With rev-vdW-DF2, we obtain for NaGaSSe (space group P3m1) a lowest optical phonon at the zone centre (negative if imaginary) of -28.09 cm⁻¹. With PET-OMAD-S (machine-learned potential), we obtain for Sr4Zn (space group I4/mmm) a lowest optical phonon at the zone centre (negative if imaginary) of 42.47 cm⁻¹. With PET-MAD-S 1.6 (machine-learned potential), we obtain for BaSBr (space group C2/m, no. 12) a lowest optical phonon at the zone centre (negative if imaginary) of 25.25 cm⁻¹. Calculations on PdPbBr6 (space group R-3m) with DFT-LDA yield a lowest optical phonon at the zone centre (negative if imaginary) of -58.10 cm⁻¹. Calculations on Hf₄Zr₂CoBi₂ (space group Amm2, no. 38) with MACE-MPA-0 (machine-learned potential) yield a lowest optical phonon at the zone centre (negative if imaginary) of 57.70 cm⁻¹. Calculations on TlAgPtF₆ (space group P312, no. 149) with DFT (PBEsol) yield a lowest optical phonon at the zone centre (negative if imaginary) of 18.96 cm⁻¹, a mean electronic relative permittivity of 3.203 and a long-wavelength refractive index (mean over directions) of 1.790. Calculations on Zn3Hg5Se4Te4 (space group P3m1) (Cm order with 50% unlike pairs) with DFT (PBEsol) yield a lowest optical phonon at the zone centre (negative if imaginary) of 20.26 cm⁻¹. Calculations on Hf2Mn (space group I4/mmm) with HSE06 hybrid DFT yield a lowest optical phonon at the zone centre (negative if imaginary) of 98.59 cm⁻¹. With r²SCAN+D3(BJ), we obtain for C₄H₂₁NO₆ (space group P2₁/m, no. 11) a lowest optical phonon at the zone centre (negative if imaginary) of 47.49 cm⁻¹. Calculations on PdFe₄ (space group C2/m, no. 12) with SevenNet-l3i5 (machine-learned potential) yield a lowest optical phonon at the zone centre (negative if imaginary) of 125.5 cm⁻¹. Calculations on Ca₂MgSe₃ (space group Immm, no. 71) with PET-OMat-S (machine-learned potential) yield a lowest optical phonon at the zone centre (negative if imaginary) of 53.53 cm⁻¹. Calculations on CO₂ (space group Cmce, no. 64) with r²SCAN+rVV10 yield a lowest optical phonon at the zone centre (negative if imaginary) of 65.92 cm⁻¹. Calculations on HfPd₂In (space group P4/mmm, no. 123) (uniaxial [100] strain of +1.5%) with PET-OMat-S (machine-learned potential) yield a lowest optical phonon at the zone centre (negative if imaginary) of 78.04 cm⁻¹. In the lab, CaNb2O6 (fersmite, Pbcn) shows a refractive index of 2.1 (single crystal, middle principal value). Calculations on CaNb₂O₆ (space group C2/m, no. 12) with DFT (PBEsol) yield a lowest optical phonon at the zone centre (negative if imaginary) of 140.5 cm⁻¹, a mean electronic relative permittivity of 4.292 and a long-wavelength refractive index (mean over directions) of 2.072. With PET-OMat-S (machine-learned potential), we obtain for U₂CoPtPb (space group Pmc2₁, no. 26) a lowest optical phonon at the zone centre (negative if imaginary) of 43.99 cm⁻¹. With DFT (PBEsol), we obtain for MgMnSi (space group P4/nmm) a lowest optical phonon at the zone centre (negative if imaginary) of 179.9 cm⁻¹.